Compound	Space group	Theory	Remark	Highest-frequency Γ mode without LO–TO splitting [cm-1]
FeNb₂	I4/mcm, #140	PBEsol	without LO-TO splitting	298
GaIrSc	P-62m, #189	PBEsol	without LO-TO splitting	259
GaMnSi	I4/mmm, #139	PBEsol	without LO-TO splitting	462
La3Ni3Ge2	Cmcm	MACE-MPA-0 (machine-learned potential)	without LO-TO splitting	222